The (N_{O}–Sn_{In}) defect complex in cubic In2O3 (charge +1, C1 symmetry) was studied in r²SCAN, where its bond length N-Sn (at the defect) equals 2.120 Å and its net spin moment equals 1 μB.